Simulation summary

DD-PBE0 on HSE06 geometries predicts that Mg_Hf-W_Hf in monoclinic HfO2 (charge -2, spin 1, about C1 symmetry, nucleus: Hf with 7 O at 2.04 to 2.25 Å, 3.42 Å from the atom with the most spin) (remark: hardly checked against measurements for such a metal; the isotropic part lacks core polarization) has an isotropic component of the ¹⁷⁷Hf hyperfine tensor of 8.13 MHz and a dipolar ¹⁷⁷Hf hyperfine coupling constant T (A∥ = a_iso + 2T) of 0.24 MHz.

r2SCAN ΔSCF predicts that B_Al-Be_Al in wurtzite AlN [P6_3mc, no. 186] (charge -1, atom: N with 1 B at 1.62 Å, 2 Al at 1.91 Å and 1 Be at 1.98 Å, 1.6 Å from the defect) (remark: such values missed their lab check) has a N 1s binding energy shift with respect to the pristine bulk of -0.72 eV, an initial-state term of ΔEB(N 1s) (defective minus perfect crystal) of -0.55 eV and a final-state term of the N 1s CLS (referenced to the defect-free bulk) of -0.17 eV.

r2SCAN+rVV10//rev-vdW-DF2 gives AlI adsorbed on Al/Rh-terminated RhAl(110) precovered with 7.9 P per nm² (1.01 nm² cell) (remark: the same calculation in rev-vdW-DF2 missed its lab check on clean surfaces; the surface itself rearranges; the layer rearranges into a lower form than its reference; the search may have missed a lower arrangement of the layer) an energy of adsorption (negative = exothermic) of -2.77 eV and a ΔΔE_ads vs. clean surface (positive = weaker binding) of 0.86 eV.

DFT (r2SCAN) gives zinc blende Al0.75Sc0.25N with Zn on 4.17% of the cation sites and Hf on 4.17% of the cation sites (stress-free, one quasi-random Al32Sc12Hf2Zn2N48 cell) (remark: the same calculation in HSE06 missed its lab check) a calculated electronic band gap (counting any defect levels) of 2.71 eV.